DFT results

dimerized Si(100) (2×1) with a monolayer of H, one on each dimer atom, C atom (in C6H18N3V; bonded to 3 H and N; one of 6 alike) of the adsorbed product of the step Si-H* + V(NMe2)4 → Si-V(NMe2)3* + HNMe2, areal coverage of 0.85 per square nanometer; HSE06 ΔSCF on r²SCAN+rVV10 geometries (remark: its lab check passed, but had no case like this; the product may have lower forms); C 1s binding energy (referenced to the vacuum level of the adsorbate-free surface, calibrated to one measured line): 290.60 eV
clean amorphous Al2O3, C atom (in C5H7O2; bonded to H and 2 C) of reacted acetylacetone (enol) (split into C5H7O2 (on Al) and H (on O)), areal coverage of 0.90 per square nanometer; HSE06 ΔSCF on r²SCAN+rVV10 geometries (remark: one small patch, and a learned potential made the glass; other products may be lower); C 1s binding energy (referenced to the vacuum level of the adsorbate-free surface, calibrated to one measured line): 290.59 eV
bare Ru(0001) slab, C atom (in C7H9; bonded to 2 H and 2 C) of the adsorbed product of the step Ru(EtCp)2 → Ru(EtCp)* + EtCp*, areal coverage of 0.99 per square nanometer; r²SCAN ΔSCF on r²SCAN+rVV10 geometries (remark: its lab check passed, but had no case like this; the product may have lower forms); C 1s binding energy (referenced to the Fermi level, calibrated to one measured line): 285.14 eV
hydroxylated wurtzite-phase ZnO(10-10) carrying 3.0 terminal and 3.0 bridging OH with 3.0 co-adsorbed H2O per nm², C atom (in C4H10AlO; bonded to H, O and 2 C) of the adsorbed product of the step O-H* + AlMe2(OiPr) → O-AlMe(OiPr)* + CH4, areal coverage of 0.75 per square nanometer; PBEsol ΔSCF on r²SCAN+rVV10 geometries (remark: its lab check passed, but had no case like this; the product may have lower forms); C 1s binding energy (referenced to the vacuum level of the adsorbate-free surface, calibrated to one measured line): 290.89 eV
fluorinated monoclinic HfO2(-111) surface (18.3 F/nm²), C atom (bonded to N and 2 C; one of 2 alike) of intact adsorbed benzotriazole, areal coverage of 0.76 per square nanometer; r²SCAN ΔSCF on r²SCAN+rVV10 geometries (remark: its lab check passed, but had no case like this; the surface is metastable, as it has a lower form; a bond of the surface opens); C 1s binding energy (referenced to the vacuum level of the adsorbate-free surface, calibrated to one measured line): 292.74 eV
AlN(10-10) with one NH2 on each surface Al atom and one H on each surface N atom, C atom (in C2H8AlN2; bonded to 2 H, C and Al) of the adsorbed product of the step N-AlEt2* + N2H4 → N-AlEt(NHNH2)* + C2H6 (earlier: AlEt3 monomer binds at N-H and loses Et as C2H6), areal coverage of 1.08 per square nanometer; r²SCAN ΔSCF on r²SCAN+rVV10 geometries (remark: its lab check passed, but had no case like this; the product may have lower forms); C 1s binding energy (referenced to the vacuum level of the adsorbate-free surface, calibrated to one measured line): 287.82 eV
α-cristobalite SiO2(101) slab with single (Q3) silanols at a coverage of 4.9 nm⁻², C atom (in C7H17HfN2O2; bonded to 3 H and C; one of 2 alike) of the adsorbed product of the step O-Hf(NEtMe)3* + HCOOH → O-Hf(NEtMe)2(O2CH)* + HNEtMe (earlier: Hf(NEtMe)4 binds at O-H and loses NEtMe as HNEtMe), areal coverage of 0.61 per square nanometer; HSE06 ΔSCF on r²SCAN+rVV10 geometries (remark: its lab check passed, but had no case like this; the product may have lower forms); C 1s binding energy (referenced to the vacuum level of the adsorbate-free surface, calibrated to one measured line): 289.83 eV
bare Si0.5Ge0.5(100), with buckled dimers (p(2×2)), C atom (bonded to 2 H and C, and to Si of the surface) of intact adsorbed C2H4, coverage 0.82 per nm²; PBEsol ΔSCF on r²SCAN+rVV10 geometries (remark: one random arrangement of the alloy); C 1s binding energy (referenced to the vacuum level of the adsorbate-free surface, calibrated to one measured line): 288.80 eV
bare Ta(110) slab, C atom (in CH3In; bonded to 3 H and In) of reacted InMe3 (split into CH3In (on Ta) and 2 × CH3 (on Ta)), areal coverage of 0.81 per square nanometer; RPBE ΔSCF on r²SCAN+rVV10 geometries (remark: its lab check passed, but had no case like this; other products may be lower; a charge-transfer final state, so the main line may lie higher); C 1s binding energy (referenced to the Fermi level, calibrated to one measured line): 283.74 eV
(001)-oriented anatase TiO2 after surface hydroxylation (4.7 × 10¹⁴ terminal OH groups/cm²), C atom (in C4H13N2OTi; bonded to 3 H and N; one of 4 alike) of the adsorbed product of the step O-Ti(NMe2)3* + OH → O-Ti(NMe2)2(OH)* + NMe2 (earlier: Ti(NMe2)4 binds at O-H and loses NMe2 as HNMe2), areal coverage of 0.78 per square nanometer; r²SCAN ΔSCF on r²SCAN+rVV10 geometries (remark: its lab check passed, but had no case like this; the real surface's full reconstruction is left out; the product may have lower forms); C 1s binding energy (referenced to the vacuum level of the adsorbate-free surface, calibrated to one measured line): 290.50 eV
a-InGaZnO4 functionalized with OH at 6.9 groups/nm², C atom (bonded to 3 H and C; one of 6 alike) of intact adsorbed SiH2(NHtBu)2, areal coverage of 0.43 per square nanometer; r²SCAN ΔSCF on r²SCAN+rVV10 geometries (remark: its lab check passed, but had no case like this; one small patch, and a learned potential made the glass; the surface is metastable, as it has a lower form; a bond of the surface opens); C 1s binding energy (referenced to the vacuum level of the adsorbate-free surface, calibrated to one measured line): 289.67 eV
β-Si3N4(0001) with 6.0 NH2 and 6.0 NH per nm², C atom (in a molecule with no bond to the surface; bonded to 4 C; one of 2 alike) of intact adsorbed 2,2,6,6-tetramethyl-3,5-heptanedione (enol), coverage 0.67 per nm²; HSE06 ΔSCF on r²SCAN+rVV10 geometries (remark: its lab check passed, but had no case like this); C 1s binding energy (referenced to the vacuum level of the adsorbate-free surface, calibrated to one measured line): 290.05 eV
hydroxylated monoclinic ZrO2(-111) surface (4.5 bridging OH/nm²), C atom (bonded to 2 H, C and Zn, and to Zr of the surface) of intact adsorbed ZnEt2, areal coverage of 0.75 per square nanometer; HSE06 ΔSCF on r²SCAN+rVV10 geometries (remark: its lab check passed, but had no case like this; a bond of the surface opens); C 1s binding energy (referenced to the vacuum level of the adsorbate-free surface, calibrated to one measured line): 288.28 eV
bare Rh(111), C atom (bonded to 3 H and Pt; one of 2 alike) of intact adsorbed Pt(MeCp)Me3, coverage 1.01 per nm²; r²SCAN ΔSCF on r²SCAN+rVV10 geometries (remark: its lab check passed, but had no case like this; partly dissociated, with a bond stretched by over 18%); C 1s binding energy (referenced to the Fermi level, calibrated to one measured line): 283.17 eV
bare Co(0001) slab, C atom (in C5MoO5; bonded to O and Mo; one of 3 alike) of the adsorbed product of the step Mo(CO)6 → Mo(CO)5* + CO*, areal coverage of 1.19 per square nanometer; RPBE ΔSCF on r²SCAN+rVV10 geometries (remark: its lab check passed, but had no case like this; the product may have lower forms); C 1s binding energy (referenced to the Fermi level, calibrated to one measured line): 285.62 eV
W(110) with one threefold-site O atom per two top-layer W atoms (2×1 periodicity), C atom (in C6H18N3Ti; bonded to 3 H and N; one of 6 alike) of the adsorbed product of the step Ti(NMe2)4 → Ti(NMe2)3* + NMe2*, areal coverage of 0.88 per square nanometer; PBEsol ΔSCF on r²SCAN+rVV10 geometries (remark: its lab check passed, but had no case like this; the product may have lower forms); C 1s binding energy (referenced to the Fermi level, calibrated to one measured line): 285.14 eV
bare Mo(110) slab, C atom (bonded to H and C, and to 3 Mo of the surface; one of 2 alike) of intact adsorbed C2H2, areal coverage of 0.89 per square nanometer; PBEsol ΔSCF on r²SCAN+rVV10 geometries; C 1s binding energy (referenced to the Fermi level, calibrated to one measured line): 283.77 eV
bare Ge(100) in the p(2×2) buckled-dimer reconstruction, C atom (bonded to 3 H and Pt; one of 3 alike) of intact adsorbed Pt(MeCp)Me3, areal coverage of 0.78 per square nanometer; r²SCAN ΔSCF on r²SCAN+rVV10 geometries (remark: its lab check passed, but had no case like this; partly dissociated, with a bond stretched by over 18%; at best metastable, as a reacted form is lower); C 1s binding energy (referenced to the vacuum level of the adsorbate-free surface, calibrated to one measured line): 288.12 eV
bare Cu2O(111), C atom (in C3H9Si; bonded to 3 H and Si, and to Cu of the surface) of reacted SiMe3Cl (split into C3H9Si (on Cu and O) and Cl (on Cu)), coverage 0.81 per nm²; r²SCAN ΔSCF on r²SCAN+rVV10 geometries (remark: its lab check passed, but had no case like this; another termination may be more stable; the surface is metastable, as it has a lower form; includes a rearrangement of the slab; other products may be lower); C 1s binding energy (referenced to the vacuum level of the adsorbate-free surface, calibrated to one measured line): 289.70 eV
uncovered (111) face of CoSi2 with a terminal silicon–cobalt–silicon trilayer, C atom (in a molecule with no bond to the surface; bonded to 2 H, C and Ga; one of 3 alike) of intact adsorbed GaEt3, areal coverage of 0.91 per square nanometer; PBEsol ΔSCF on r²SCAN+rVV10 geometries (remark: its lab check passed, but had no case like this; at best metastable, as a reacted form is lower; a charge-transfer final state, so the main line may lie higher); C 1s binding energy (referenced to the Fermi level, calibrated to one measured line): 282.45 eV
bare Pt(111), C atom (bonded to N and 2 C, and to Pt of the surface) of intact adsorbed aniline, coverage 0.94 per nm²; PBEsol ΔSCF on r²SCAN+rVV10 geometries (remark: its lab check passed, but had no case like this); C 1s binding energy (referenced to the Fermi level, calibrated to one measured line): 285.59 eV
Ir(111), with a quarter layer of O in fcc hollows (2×2), C atom (in C7H9; bonded to 2 H and 2 C) of the adsorbed product of the step Ru(EtCp)2 → Ru(EtCp)* + EtCp*, coverage 0.98 per nm²; r²SCAN ΔSCF on r²SCAN+rVV10 geometries (remark: its lab check passed, but had no case like this; the product may have lower forms); C 1s binding energy (referenced to the Fermi level, calibrated to one measured line): 284.63 eV
bare Cu(111) slab, C atom (bonded to 2 H and 2 C; one of 4 alike) of intact adsorbed HexSH, areal coverage of 0.67 per square nanometer; PBEsol ΔSCF on r²SCAN+rVV10 geometries (remark: its lab check passed, but had no case like this); C 1s binding energy (referenced to the Fermi level, calibrated to one measured line): 284.48 eV
bare MgO (100) substrate, C atom (bonded to H, 2 C and Co; one of 5 alike) of intact adsorbed CoCp(CO)2, areal coverage of 0.71 per square nanometer; HSE06 ΔSCF on r²SCAN+rVV10 geometries (remark: its lab check passed, but had no case like this; less sure, as electrons probably drifted into a level that the hole pulls down); C 1s binding energy (referenced to the vacuum level of the adsorbate-free surface, calibrated to one measured line): 290.51 eV
bare TiN (100) substrate, C atom (in C12H29N3Ta; bonded to N and 3 C) of the adsorbed product of the step Ta(NtBu)(NEt2)3 → Ta(NtBu)(NEt2)2* + NEt2*, areal coverage of 0.86 per square nanometer; r²SCAN ΔSCF on r²SCAN+rVV10 geometries (remark: its lab check passed, but had no case like this; the product may have lower forms; the hole is probably overscreened in this small cell); C 1s binding energy (referenced to the Fermi level, calibrated to one measured line): 287.12 eV